Simulation summary

Task: estimate the PBE+D3(BJ) result for AlB5P6 (P-6m2).
Answer: volume 17.2 Å³/atom

Q: What does Stillinger-Weber (force field) give for Zn2SeS (P63mc)?
A: The volume is 21.4 Å³/atom.

Task: estimate the r²SCAN+D3(BJ) result for YSc2InN4 (P2/m).
Answer: volume 12.4 Å³/atom

Task: estimate the PBEsol result for WMoO6 (P4mm).
Answer: volume 13.9 Å³/atom

Task: estimate the PBE result for Ca2PdO2Cl2 (I4/mmm).
Answer: volume 17.6 Å³/atom

Q: What does AM05 give for LuYO3 (P3m1) (-0.5% strain applied along the [11-20] axis)?
A: The volume is 12.7 Å³/atom.

Q: What does PBEsol give for vacancy-ordered double perovskite Rb2SeBr6?
A: The volume is 31.9 Å³/atom.

Task: estimate the MACE-MPA-0 (machine-learned potential) result for MgCdZn2O4 (P3m1) (-2.25% biaxial strain in the (0001) plane).
Answer: volume 13.1 Å³/atom

Task: estimate the PBE+D3(BJ) result for BiVN2Br2 (Amm2).
Answer: volume 17.4 Å³/atom

Task: estimate the PBEsol result for PbZnSeTe (R3m).
Answer: volume 25.3 Å³/atom

Q: What does PET-MAD-S 1.6 (machine-learned potential) give for TiWCP (R3m) (biaxially strained by +2.4% in the (10-10) plane)?
A: The volume is 13.1 Å³/atom.

Task: estimate the PBEsol result for BiFeTa2O8 (Cm) (+2% strain applied along the [010] axis).
Answer: volume 12.8 Å³/atom

Task: estimate the LDA result for NaZnHCl2 (Pmmm) (at p = 5 GPa).
Answer: volume 14.7 Å³/atom

Task: estimate the PET-OMat-S (machine-learned potential) result for CrGa4 (Im-3m).
Answer: volume 18.2 Å³/atom

Q: What does PBE give for InGaAsBi (Pmm2)?
A: The volume is 31.5 Å³/atom.

Task: estimate the PBE+D3(BJ) result for SnGeF8 (C2/m) (+2% strain applied along the [010] axis).
Answer: volume 13.6 Å³/atom